## GaZn2Ni in #194
vdW-DF-cx results
remark: doubtful: it includes the strain energy of another functional's geometry
formation energy: -0.25 eV per atom

## ordered ZnGa0.5Al0.5 in #51
HSE06 results
density of states within about 0.2 eV of the Fermi level: 0.266 states/eV per atom

## ordered In0.6Al0.2Ga0.2P0.4As0.6 in #6, [001] axis strained by -2.4%, remaining dimensions unchanged
HSE06 results
theoretical smallest direct gap: 1.202 eV
energy relative to the unstrained cell: 6.169 meV/atom
uniaxial stress, positive in tension: -3.385 GPa

## BaIn4As2 in #166
r2SCAN+rVV10 results
density of states within about 0.2 eV of the Fermi level: 0.445 states/eV per atom

## Y2S2Te in #139
MACE-MPA-0 (machine-learned potential) results
formation energy: -1.59 eV per atom

## CrPt7 in Fm-3m
PBEsol results
density of states within about 0.2 eV of the Fermi level: 1.471 states/eV per atom
shear modulus (Hill average): 82.90 GPa
Young's modulus (Hill average): 225.7 GPa
elastic constant C11: 354.6 GPa
elastic constant C12: 228.5 GPa
elastic constant C44: 99.58 GPa

## CaInI3 in P21/m
rVV10 results
mean electron effective mass: 0.59 electron masses

## RhUSi5 in #123
r2SCAN results
volume: 15.7 Å³ per atom